First-principles data

crystal & system & method & remark & log10 of the net rate per site in s⁻¹ at 150 °C, ignoring competing reactions & log10 of the net rate per site in s⁻¹ at 250 °C, ignoring competing reactions & log10 of the net rate per site in s⁻¹ at 350 °C, ignoring competing reactions & log10 of the net rate per site in s⁻¹ at 450 °C, ignoring competing reactions \\
\hline
amorphous HfO2 with 6.7 OH per nm² & reaction SiH3(nBu) → SiH2(nBu)* + H* (with one of the surface's OH pulled off it and onto the Si in the product's settled form, so that the unit has no bond to the surface; SiH3(nBu) = butylsilane), 1.19 nm² cell, gas at 10 Pa & transition-state theory on HSE06-D3(BJ)//r2SCAN+rVV10 & r2SCAN+rVV10 missed its lab check on sticking probabilities; a product has no bond to the surface, and might desorb; one patch of a glass that a learned potential made; the product can fall back, so it assumes a further step that takes 1 s; with estimated vibrations & -10.0 & -11.0 & -11.7 & -12.2 \\